First-principles data

## InGaZnO$_{4}$ with an amorphous structure, O atom (bonded to 1 In, 1 Ga and 2 Zn; 3.43 Å from the defect) at interstitial H (charge -1; as H on metal; nearest metals Ga at 1.6 Å, In at 2.1 Å, In at 2.7 Å, Zn at 3.3 Å and In at 3.4 Å)
r²SCAN results
remark: not checked against measurements; a learned potential made the glass; usually not the lowest form at this charge; without the cell's charged background, about 0.2 eV higher per unit of positive charge; with the core hole its sign may differ
ΔE$_{B}$(O 1s, initial state) with respect to the pristine-film O average: -0.06 eV
ΔE$_{B}$(O 1s, initial state) with respect to the same site in the defect-free cell: -0.04 eV